Calculations on cubic Al1 Nb1 O6 Sr2 (space group Fm-3m) (temperature: 600) with r2SCAN yield a lattice thermal conductivity along c at 600 K by the Boltzmann equation in r2SCAN of 4.51 W/(m K).